Simulation summary

compound  symmetry  system  functional  remark  result
WO₂F* on W(110)  -  -  RPBE//rev-vdW-DF2  the same calculation in rev-vdW-DF2 missed its lab check  adsorption energy E_ads (negative = bound) -3.90 eV; formation energy taking W(s), HF(g), H₂O(g) and H₂(g) as the reference states -2.57 eV
quartz (SiO₂)  No. 154  substitutional Cu impurity at the Si site, net magnetization 3 μB (q = 0), 2 μB (q = -1)  HSE06 hybrid DFT  such values missed their lab check  luminescence band width at 0 K for capture of an electron by the defect with charge 0 0.56 eV; spectral width of the emission at T = 0 K (h⁺ capture, initial q = -1) 0.54 eV
am-In₂O₃  -  In atom (bonded to 5 O; 3.83 Å from the defect) at interstitial H (charge -1; as H on metal; nearest metals In at 1.8 Å, In at 2.0 Å, In at 2.5 Å, In at 3.3 Å and In at 3.7 Å)  LAK on r²SCAN geometries  such values missed their lab check, which had only other elements; a learned potential made the glass; usually not the lowest form at this charge  ¹¹⁵In quadrupole coupling C_Q (eQV_zz/h) 104 MHz
amorphous indium gallium zinc oxide (In:Ga:Zn = 1:1:4 in atomic ratio) with interstitial hydrogen  -  156-atom cell, configuration 6  HISS  a learned potential made the glass; the activation energy is too high, to judge by measurements  percolation threshold energy for long-range hopping above the most stable site, charge state +1 1.47 eV
low-density amorphous structure of InGaZnO₄ at 4.75 grams per cubic centimetre  -  O atom (bonded to 1 In and 2 Zn; 3.47 Å from the defect) at an O vacancy holding two H (charge 0; as two H on metals; the missing O was bonded to 2 In, 1 Ga and 1 Zn; nearest metals In at 2.0 Å, Ga at 2.3 Å, In at 2.5 Å, Zn at 2.5 Å and Zn at 3.4 Å)  HSE06 on r²SCAN geometries  such values missed their lab check; a learned potential made the glass  ¹⁷O NMR quadrupolar coupling parameter C_Q 6.18 MHz
the gas-phase dissociative ionization e⁻ + AlCl(OtBu) → Al(OtBu)⁺ + Cl + 2 e⁻  -  -  ωB97M-V//ωB97X-D3(BJ)  not checked against measurements  thermodynamic threshold (T = 0 K) 11.44 eV
TiN(100) (clean surface)  -  reaction thiophene → C4H4S* (with its ring open), in-plane cell area 1.16 nm²  RPBE//r²SCAN+rVV10  r2SCAN+rVV10 missed its lab check on barriers  surface reaction barrier starting from the adsorbed state 0.85 eV; ΔE‡ relative to the separated reactants 1.22 eV
electron-impact ion-pair formation from gas-phase RuF₂(OH) giving RuF(OH)⁺ and F⁻  -  -  B2GP-PLYP-D3(BJ)//ωB97X-D3(BJ)  not checked against measurements; a ground state's spin is unsure  thermodynamic threshold (T = 0 K) 9.59 eV
gas-phase dissociative ionization e⁻ + WCl5(NEtMe) → WCl4(NEtMe) + Cl⁺ + 2 e⁻  -  -  B2GP-PLYP-D3(BJ)//ωB97X-D3(BJ)  not checked against measurements  thermodynamic threshold (T = 0 K) 15.36 eV
amorphous MoO3 with 4.1 OH per nm² (a model of molybdenum's native oxide)  -  reaction [C2H5O]* + MoCl5 → Cl* + [C2H5O]MoCl4 at a full inhibitor layer of ethanol (bound by EtOH + OH* → C2H5O* + H2O; 3.4 per nm²), 1.46 nm² cell, gas at 10 Pa  transition-state theory on r²SCAN+rVV10  not checked against measurements; from a constrained structure, not a true saddle; one patch of a glass that a learned potential made; the products lie above the transition state; with estimated vibrations  Arrhenius activation energy for reaction from the adsorbed state (400 °C) 0.81 eV; log10 of the pre-exponential factor for the reaction from the adsorbed state in s⁻¹ at 400 °C 13.2; log k (base 10, k in s⁻¹) for the surface reaction from the adsorbed state at 400 °C 7.2; log10 of the reactive sticking coefficient at 400 °C -0.1
BH* on Ru(10-15)  -  -  r²SCAN+rVV10//rev-vdW-DF2  the same calculation in rev-vdW-DF2 missed its lab check  ΔEf [BH₃(g)/H₂(g) reference] -2.46 eV
TiSi  No. 62  Ti on the Si site  RPBE + dilute-defect thermodynamics with r²SCAN vibrations  not checked against measurements  lg cd at thermal equilibrium, 400 °C, stoichiometric material, cd per lattice site -22.1; log₁₀ of the thermal-equilibrium defect concentration per lattice site at 400 °C for an 0.2 at.% Si excess -41.2; log₁₀ of the thermal-equilibrium defect concentration per lattice site at 400 °C for an 0.2 at.% Ti excess -2.7